Computed values

Calculations on 1T'-TaTe2 (space group C2/m) with r2SCAN+rVV10 yield a monolayer ionization potential of 4.91 eV, a vacuum potential step across an isolated monolayer of 0.00 eV, a theoretical band gap increase from bulk to freestanding monolayer of 0.00 eV, a net magnetic moment per unit area of a freestanding monolayer of 0 μB per nm² and an exfoliation energy of 26.9 meV Å⁻².
With r2SCAN+rVV10, we obtain for Ta3NiSe (space group P4/nmm) a monolayer ionization potential of 3.86 eV, a vacuum potential step across an isolated monolayer of 0.00 eV, a theoretical band gap increase from bulk to freestanding monolayer of 0.00 eV, a net magnetic moment per unit area of a freestanding monolayer of 0 μB per nm² and an exfoliation energy of 33.2 meV Å⁻².